Calculated properties

Li2MgH4 [Pbam] was studied in DFT-r2SCAN, where its mass that the first step gives off as H2 equals 4.78 %.